Simulation summary

monoclinic Pb2SiGe3 (space group Cm, #8); PET-OMat-S (machine-learned potential); ΔH_f: 0.22 eV/atom
rhombohedral TiGe (space group R-3m, #166); PET-MAD-S 1.6 (machine-learned potential); ΔH_f: -0.33 eV/atom